DFT results

Calculations on As4CsGe2Ru8Ta7Te2 (space group R-3m, no. 166) with r2SCAN+rVV10 yield a formation energy per atom of -0.45 eV atom⁻¹.